Simulation summary

When MoO2I2 in C2/c, monoclinic is calculated with rev-vdW-DF2 (remark: has imaginary modes), the nearest I–Mo separation is 2.724 Å, the nearest I–O separation is 3.296 Å, the nearest Mo–O separation is 1.758 Å and the shortest O-O interatomic distance is 2.655 Å.